Q: What does DFT-PBEsol give for Cs₂I₆Th [Fm3̄m, cubic]?
A: The effective mass of electrons is 0.94 m₀.